DFT results

r²SCAN predicts that tetragonal LaRu<sub>2</sub>Si<sub>2</sub> [I4/mmm, no. 139] (on the lattice of URu2Si2) has a density of states within about 0.2 eV of the Fermi level of 0.404 states/eV per atom.